Calculated properties

At the PET-OMat-S (machine-learned potential) level, a (001) slab of Au5Ag6Cu in #71 (6.0 Å film) shows a surface formation energy of 0.83 J/m2.
At the optB86b-vdW level, a (010) slab of lithium azide (LiN3) (8.2 Å film) (remark: doubtful: it includes the strain energy of another functional's geometry) shows a surface formation energy of 0.35 J/m2.
At the MACE-MPA-0 (machine-learned potential) level, a (100) slab of AgCuAl in #107 (7.8 Å film) shows a surface formation energy of 1.19 J/m2.
At the SevenNet-l3i5 (machine-learned potential) level, a (001) slab of NbRhNi2 in #59 (9.2 Å film) shows a surface formation energy of 2.21 J/m2.
At the PBEsol level, the (100) surface of CaBiS2Cl in C2/m (19.7 Å film) shows a surface formation energy of 0.41 J/m2.
At the PBEsol level, a (010) slab of Ca3Zn2Ge4 in #12 (4.2 Å film) shows a surface formation energy of 0.98 J/m2.
At the r²SCAN level, the (0001) surface of MnIr2Al4 in R-3m (6.7 Å film) shows a surface formation energy of 1.83 J/m2.
At the HSE06 level, the (100) surface of TaCo2Ni in I-4m2 (9.0 Å film) (remark: doubtful: it includes the strain energy of another functional's geometry) shows a surface formation energy of 2.56 J/m2.